GGA-PBEsol gives Pb4SbBiO in I4mm (remark: without LO-TO splitting) a highest-frequency Γ mode without LO–TO splitting of 278 cm^-1.